Simulation summary

r2SCAN meta-GGA run on amorphous 2:1:2 indium-gallium-zinc oxide, O atom (bonded to 1 In and 3 Zn; 3.22 Å from the defect) at an O vacancy (charge 0; the missing O was bonded to 2 In and 2 Zn; nearest metals Zn at 1.6 Å, Zn at 1.7 Å, In at 1.9 Å, In at 2.6 Å and Ga at 3.4 Å) (remark: such values missed their lab check; a learned potential made the glass) finished: NQCC C_Q for ¹⁷O = 1.52 MHz, electric-field-gradient (EFG) asymmetry η = 0.59